| crystal | space group | system | functional | remark | formation energy [eV] |
|---|---|---|---|---|---|
| In5GaAs2Sb4 | P1 | neutral As-on-Sb antisite (site 4 of 4), 36-atom cell, from the pure elements | PET-MAD-S 1.6 (machine-learned potential) | - | -0.18 |
| Ga₂Al₃PAs₄ | Imm2 | neutral aluminum-on-gallium antisite defect (AlGa) (next to 4 As), 30-atom cell, from the pure elements | DFT (r2SCAN) | - | -0.36 |
| YZrPSe | R3m | neutral interstitial selenium (Seᵢ), 28-atom cell, from the pure elements | hybrid DFT (HSE06) | doubtful: it includes the strain energy of another functional's geometry | 2.21 |
| Zr3TiO | Pm-3m | neutral Ti vacancy, 35-atom cell, from the pure elements | hybrid DFT (HSE06) | doubtful: it includes the strain energy of another functional's geometry | 2.66 |
| SrRuP | P4/nmm | neutral strontium vacancy (VSr), 24-atom cell, from the pure elements | MACE-MPA-0 (machine-learned potential) | - | 2.15 |
| CdHg₃SeTe₃ | Amm2 | neutral mercury-on-selenium antisite defect (HgSe), 32-atom cell, from the pure elements | DFT (PBEsol) | - | 1.66 |
| Hf2Au8Zn | C2/m | neutral Au-on-Hf antisite, 33-atom cell, from the pure elements | r2SCAN+SOC | doubtful: it includes the strain energy of another functional's geometry | 2.20 |
| Ti₇CN₆ | C2/m | neutral titanium vacancy (VTi) (site 1 of 4), 42-atom cell, from the pure elements | DFT (r2SCAN) | - | 4.30 |
| La2Au4AgGe3 | P-4m2 | neutral Au vacancy (site 3 of 3), 30-atom cell, from the pure elements | r2SCAN+rVV10+SOC | doubtful: it includes the strain energy of another functional's geometry | 0.70 |
| EuHg | Pm-3m | neutral Eu vacancy, 32-atom cell, Hg-rich | DFT (r2SCAN) | - | 0.80 |
| hexagonal LaH3O3 | P63/m | neutral La vacancy, 28-atom cell, from the pure elements | LAK | doubtful: it includes the strain energy of another functional's geometry | 15.27 |
| Bi₂Sb₂S₃Te₃ | - | neutral tellurium vacancy (VTe) (6-fold site) in a sheet, 20-atom cell, from the pure elements | PET-OMat-S (machine-learned potential) | - | 1.24 |